First-principles data

| Formula | System | Theory | Remark | Core-level O 1s binding energy (from the vacuum level of the adsorbate-free surface, calibrated to one measured line) [eV] | Core-level O 1s binding-energy shift (relative to the substrate's own line) [eV] |
|---|---|---|---|---|---|
| (101) face of alpha-cristobalite SiO₂ carrying 4.9 hydroxyls per square nanometre as single silanols | surface O atom (bonded to Si, and to W of the adsorbate; 0.1 Å above the adsorbate-free surface's top heavy atom) beside the adsorbed product of the step O-WF5* + BEt3 → O-WEtF4* + BEt2F (earlier: WF6 binds at O-H and loses F as HF), at a coverage of 0.61/nm² | HSE06 ΔSCF on r²SCAN+rVV10 geometries | its lab check passed, but had no case like this; the product may have lower forms | 538.46 | 0.51 |